Simulation summary

monolayer of GeSe isostructural with SnS, at +2% strain along the armchair axis with the other axis held, in a form with no polar shift, on the polar form's lattice / DFT (PBEsol) (remark: not checked against measurements) / total energy with respect to the polar structure 59.24 meV per 4-atom cell
monolayer of GeS isostructural with SnS, at +4% strain along the armchair axis with the other axis held, in a form with no polar shift, on the polar form's lattice / r2SCAN+rVV10 (remark: not checked against measurements) / total energy with respect to the polar structure 1106.43 meV per 4-atom cell
SnS-type monolayer SnS, at -2% strain along the armchair axis with the other axis held, in a form with the cell's two metals shifted opposite ways, on the polar form's lattice / DFT (r2SCAN) (remark: not checked against measurements) / total energy with respect to the polar structure 83.92 meV per 4-atom cell
monolayer of SnTe isostructural with SnS, nonpolar phase at the polar phase's lattice constants, under -1% biaxial strain / DFT (PBEsol) (remark: not checked against measurements; it has no polar well) / total energy with respect to the polar structure 0.00 meV per 4-atom cell